Simulation summary

vdW-DF gives Zr4TiO5 [C2/m] (remark: doubtful: it includes the strain energy of another functional's geometry) an energy of mixing from TiO and ZrO in the C2/m structure of 22.80 meV/atom.